{"compound": "InScBrI3", "space_group": "P1", "method": "r2SCAN+rVV10", "directionally averaged hole effective mass (harmonic mean) [mₑ]": 1.000}
{"compound": "H2CdF4", "space_group": "C2/m", "system": "at 7.5 GPa", "method": "TASK", "remark": "doubtful", "directionally averaged hole effective mass (harmonic mean) [mₑ]": 2.794}
{"compound": "CSe2", "space_group": "P42/mnm", "system": "at 4 GPa", "method": "SOGGA", "remark": "doubtful", "directionally averaged hole effective mass (harmonic mean) [mₑ]": 0.501}
{"compound": "N3Br", "space_group": "Cmc21", "system": "at 4 GPa", "method": "LDA", "remark": "doubtful", "directionally averaged hole effective mass (harmonic mean) [mₑ]": 2.780}
{"compound": "C6H17SbN2O5", "space_group": "P-1", "method": "rVV10", "remark": "doubtful", "directionally averaged hole effective mass (harmonic mean) [mₑ]": 8.594}
{"compound": "ZnCsP", "space_group": "P-6m2", "system": "-2.4% uniaxial strain along [1-100], other dimensions held", "method": "PBEsol+D3(BJ)", "directionally averaged hole effective mass (harmonic mean) [mₑ]": 0.265, "elastic strain energy [meV/atom]": 5.376, "uniaxial normal stress (compression negative) [GPa]": -2.769}
{"compound": "Zn3S2Se", "space_group": "P-4m2", "method": "r²SCAN", "directionally averaged hole effective mass (harmonic mean) [mₑ]": 0.424}
{"compound": "NbScSr2O6", "space_group": "Fm-3m", "method": "LAK", "directionally averaged hole effective mass (harmonic mean) [mₑ]": 1.328}
{"compound": "AlB4N5", "space_group": "I-4m2", "method": "LAK", "directionally averaged hole effective mass (harmonic mean) [mₑ]": 0.925}
{"compound": "Y2Si2O7", "space_group": "Fd-3m", "method": "PBEsol", "directionally averaged hole effective mass (harmonic mean) [mₑ]": 1.450}
{"compound": "NiSeBr", "space_group": "C2/m", "system": "on the lattice of PdSeBr", "method": "rev-vdW-DF2", "remark": "doubtful: the gap is so narrow that the bands may be inverted", "directionally averaged hole effective mass (harmonic mean) [mₑ]": 1.096}
{"compound": "TaCu3S3Te", "space_group": "R3m", "system": "+2% uniaxial strain along [1-100], other dimensions held", "method": "rev-vdW-DF2", "directionally averaged hole effective mass (harmonic mean) [mₑ]": 0.658}
{"compound": "dimorphite (As4S3)", "space_group": "Pnma", "system": "+1% biaxial strain in the (001) plane", "method": "mBEEF", "directionally averaged hole effective mass (harmonic mean) [mₑ]": 2.174}
{"compound": "ScB3N4", "space_group": "Cm", "method": "rev-vdW-DF2", "remark": "doubtful: the gap is so narrow that the bands may be inverted", "directionally averaged hole effective mass (harmonic mean) [mₑ]": 0.477}
{"compound": "monoclinic benzene (C6H6)", "space_group": "P21/c", "method": "r²SCAN", "remark": "doubtful", "directionally averaged hole effective mass (harmonic mean) [mₑ]": 2.771}
{"compound": "Bi4STe5", "space_group": "Cm", "method": "rev-vdW-DF2", "directionally averaged hole effective mass (harmonic mean) [mₑ]": 0.122}
{"compound": "CuPN2", "space_group": "I-42d", "system": "+1.6% biaxial strain in the (100) plane, other dimensions held", "method": "r²SCAN", "remark": "doubtful", "directionally averaged hole effective mass (harmonic mean) [mₑ]": 2.085}
{"compound": "Ta2Al3Y3O14", "space_group": "C2", "method": "mBJ", "remark": "doubtful", "directionally averaged hole effective mass (harmonic mean) [mₑ]": 4.581}
{"compound": "SnAuAgO2", "space_group": "C2/c", "method": "r²SCAN", "remark": "doubtful", "directionally averaged hole effective mass (harmonic mean) [mₑ]": 0.461}
{"compound": "IrCaNaH6", "space_group": "P4/nmm", "system": "+1.6% biaxial strain in the (001) plane, other dimensions held", "method": "HSE06", "remark": "doubtful", "directionally averaged hole effective mass (harmonic mean) [mₑ]": 3.853}
{"compound": "Ba2Sr2Se3Te", "space_group": "I4/mmm", "method": "TM", "directionally averaged hole effective mass (harmonic mean) [mₑ]": 0.452}
{"compound": "CrLiKO4", "space_group": "I-4", "system": "+1% biaxial strain in the (001) plane", "method": "MGGAC", "remark": "doubtful", "directionally averaged hole effective mass (harmonic mean) [mₑ]": 6.440}
{"compound": "ScBN2", "space_group": "R3m", "method": "TASK", "remark": "doubtful", "directionally averaged hole effective mass (harmonic mean) [mₑ]": 0.692}
{"compound": "Nb2Sr2O7", "space_group": "Cmc21", "method": "r²SCAN", "remark": "doubtful", "directionally averaged hole effective mass (harmonic mean) [mₑ]": 1.985}
{"compound": "SrGeBr6", "space_group": "Fm-3m", "method": "PBEsol+D3(BJ)-ATM", "remark": "doubtful: the gap is so narrow that the bands may be inverted", "directionally averaged hole effective mass (harmonic mean) [mₑ]": 1.464}
{"compound": "KN3", "space_group": "R-3m", "method": "PBEsol", "directionally averaged hole effective mass (harmonic mean) [mₑ]": 2.206, "G_H [GPa]": 4.73, "isotropic Young's modulus in the Voigt–Reuss–Hill (VRH) scheme [GPa]": 13.05, "C11 [GPa]": 22.22, "C12 [GPa]": 10.29}
{"compound": "SrGeSe2", "space_group": "Pmc21", "system": "on the lattice of SrSnSe2", "method": "PBEsol", "directionally averaged hole effective mass (harmonic mean) [mₑ]": 0.418}
{"compound": "Mg3STe2", "space_group": "Imm2", "method": "PBEsol", "directionally averaged hole effective mass (harmonic mean) [mₑ]": 0.684}
{"compound": "Y3InAlN5", "space_group": "R3m", "method": "PBEsol", "directionally averaged hole effective mass (harmonic mean) [mₑ]": 0.627}
{"compound": "Ba3PbO5", "space_group": "P-43m", "method": "LDA", "remark": "doubtful", "directionally averaged hole effective mass (harmonic mean) [mₑ]": 0.889}
{"compound": "C18H8B2N4O4", "space_group": "P-1", "system": "at 3 GPa", "method": "r2SCAN+rVV10", "remark": "doubtful", "directionally averaged hole effective mass (harmonic mean) [mₑ]": 0.865}
{"compound": "SnSrS2", "space_group": "Pmc21", "method": "mBEEF", "directionally averaged hole effective mass (harmonic mean) [mₑ]": 0.186, "relative energy E_rel (reference: Amm2 structure) [meV/atom]": -48.31}